DFT results

Within DFT-PBE, an As_P center in orthorhombic ZrRuP (x_As = 12.5%) is found to have a density of states N(E) averaged over approximately EF ± 0.4 eV of 0.554 states/eV per atom.
Within r2SCAN+rVV10, C16 Zr2Ni in I4/mcm is found to have a density of states N(E) averaged over approximately EF ± 0.4 eV of 1.067 states/eV per atom.
Within PBE+D3(BJ), a Si_Al center in intermetallic Al2Cu in P-3m1, trigonal (site fraction 1/18) is found to have a density of states N(E) averaged over approximately EF ± 0.4 eV of 0.271 states/eV per atom.
Within DFT-r2SCAN, intermetallic Fe2Pd3Pt3 in Fmm2, orthorhombic is found to have a density of states N(E) averaged over approximately EF ± 0.4 eV of 0.730 states/eV per atom, an electron spin polarization in an energy window around EF of -27.38 % and a maximum local spin moment of 3.467 Bohr magnetons.
Within PBE+U, CuInSn2O6 (copper indium tin oxide) in R3, rhombohedral is found to have a density of states N(E) averaged over approximately EF ± 0.4 eV of 0.081 states/eV per atom.
Within DFT-PBE, intermetallic Ag4AlIn3 in P-6m2, hexagonal is found to have a density of states N(E) averaged over approximately EF ± 0.4 eV of 0.310 states/eV per atom.
Ti2TaVSi8 (titanium tantalum vanadium silicide) in C222, orthorhombic was studied in DFT-r2SCAN, where its density of states N(E) averaged over approximately EF ± 0.4 eV equals 0.291 states/eV per atom.
TaTiN2 (tantalum titanium nitride) in P-6, hexagonal was studied in PW91, where its density of states N(E) averaged over approximately EF ± 0.4 eV equals 0.357 states/eV per atom.
Within DFT (LDA), a Cu_i[0] center in TaMoSe3Te in P3m1, trigonal (24-atom supercell) is found to have a density of states N(E) averaged over approximately EF ± 0.4 eV of 0.434 states/eV per atom.
A Hf_Sc center in intermetallic ScZn3 in P6_3/mmc, hexagonal (x_Hf = 16.7%) was studied in DFT-PBEsol, where its density of states N(E) averaged over approximately EF ± 0.4 eV equals 0.467 states/eV per atom.
Within DFT-PBE, a B_C center (next to 6 W) in TiW3C2N2 in P3m1, trigonal (site fraction 1/8) is found to have a density of states N(E) averaged over approximately EF ± 0.4 eV of 0.293 states/eV per atom.
A V_Te[0] center (next to 3 Ti) in TiMoSe2Te2 in P3m1, trigonal (24-atom supercell) was studied in PBE+D3(BJ), where its density of states N(E) averaged over approximately EF ± 0.4 eV equals 0.339 states/eV per atom.
Ge substituting for N (next to 6 In) in YIn3N4 in Pm-3m (1 in 16) was studied in DFT-PBEsol, where its density of states N(E) averaged over approximately EF ± 0.4 eV equals 0.238 states/eV per atom.
Within GFN1-xTB (tight binding), PbSiGe6 in Amm2, orthorhombic is found to have a density of states N(E) averaged over approximately EF ± 0.4 eV of 0.122 states/eV per atom, a Hill shear modulus of 26.25 GPa, a VRH Young's modulus of 68.50 GPa, a highest phonon frequency at q = 0 for the cell used in the calculation of 251.9 1/cm, a Poisson's ratio (Hill) of 0.304 and a polycrystalline P-wave velocity of 4.179 km s⁻¹.
intermetallic Zr3Au4Pb2 in P-62m, hexagonal was studied in DFT-PBE, where its density of states N(E) averaged over approximately EF ± 0.4 eV equals 0.475 states/eV per atom.
SrCa in Pmma was studied in DFT-PBEsol, where its density of states N(E) averaged over approximately EF ± 0.4 eV equals 1.353 states/eV per atom and its ΔE_mix vs. P63/mmc Sr and P63/mmc Ca equals 10.80 meV per atom.
A sheet of FeS was studied in DFT-PBE, where its density of states N(E) averaged over approximately EF ± 0.4 eV equals 0.579 states/eV per atom.
Within TPSS, an Ag_Mg center in Mg2CdAs2 (magnesium cadmium arsenide) in P-4m2, tetragonal (x_Ag = 25%) is found to have a density of states N(E) averaged over approximately EF ± 0.4 eV of 0.214 states/eV per atom.
HfTiVMoO8 in P2, monoclinic was studied in DFT-PBEsol, where its density of states N(E) averaged over approximately EF ± 0.4 eV equals 0.442 states/eV per atom, its electron spin polarization in an energy window around EF equals 74.05 % and its maximum local spin moment equals 1.379 Bohr magnetons.
A H_i[0] center in WReO6 (tungsten rhenium oxide) in P4/mmm, tetragonal (32-atom supercell) was studied in DFT-PBEsol, where its density of states N(E) averaged over approximately EF ± 0.4 eV equals 0.195 states/eV per atom.
A La_Ca center in cubic Laves phase CaAl2 (x_La = 25%) was studied in DFT-PBE, where its density of states N(E) averaged over approximately EF ± 0.4 eV equals 0.529 states/eV per atom.
Within DFT (LDA), a B_C center in ScNbCS in R3m, rhombohedral (x_B = 25%) is found to have a density of states N(E) averaged over approximately EF ± 0.4 eV of 0.400 states/eV per atom.
Within rev-vdW-DF2, a V_Te[0] center (next to 6 Ge) in GaGe2SbTe5 in P3m1, trigonal (36-atom supercell) is found to have a density of states N(E) averaged over approximately EF ± 0.4 eV of 0.335 states/eV per atom.
SnSi2Ge3 in P3m1 was studied in DFT (LDA), where its density of states N(E) averaged over approximately EF ± 0.4 eV equals 0.080 states/eV per atom.